Benchmark for ilmenite NiMnO3 (R-3)

### Net moment
| source | value | notes |
|---|---|---|
| lab | 0.152 μB | saturation moment per atom, 0 K |
| lab | 0.14 μB | saturation moment per atom, ilmenite, approximate, per formula unit |
| lab | 0.088 μB | saturation moment per atom, 298 K, room temperature, not ground state |
| PBE+U | 0.2 μB/atom | calculated |
| r2SCAN | 0.2 μB/atom | calculated |

### Lattice constant c
| source | value | notes |
|---|---|---|
| lab | 13.59 Å | ilmenite, 298 K |
| lab | 13.601 Å | ilmenite, 298 K |
| lab | 13.582 Å | ilmenite |
| PBE+U | 13.77 Å | calculated |

### Lattice constant a
| source | value | notes |
|---|---|---|
| lab | 4.905 Å | ilmenite, 298 K |
| lab | 4.901 Å | ilmenite, 298 K |
| lab | 4.905 Å | ilmenite |
| PBE+U | 4.978 Å | calculated |